First-principles data

Formula, Space group, Case, Functional, Remark, E_surf [J/m2]
SnNi₅, Cmmm, "(1 0 0) slab, 5.5 Å thick layer", BEEF-vdW, doubtful: it includes the strain energy of another functional's geometry, 1.75
CuNi₄Se₈, F-43m, "(0 0 1) slab, 14.8 Å thick layer", SevenNet-0 (machine-learned potential), -, 0.19
YGe, Pnma, "(1 0 0) slab, 15.8 Å thick layer", optB86b-vdW, doubtful: it includes the strain energy of another functional's geometry, 1.74
Li2PtO3, C2/m, "(010) surface, 13.5 Å film", PBEsol, -, 2.78
Sn₆Ni₄Ca, I-42m, "(0 0 1) slab, 14.0 Å thick layer", GAM, doubtful: it includes the strain energy of another functional's geometry, 0.39
CaScPt2Al, I-4m2, "(100) surface, 12.5 Å film", PET-MAD-S 1.6 (machine-learned potential), -, 1.24
ZnAu₄, R-3m, "(10-11) slab, 10.0 Å thick layer", HSE06, doubtful: it includes the strain energy of another functional's geometry, 0.91
Ni₂W, P6/mmm, "(10-10) slab, 14.0 Å thick layer", LDA, doubtful: it includes the strain energy of another functional's geometry, 3.24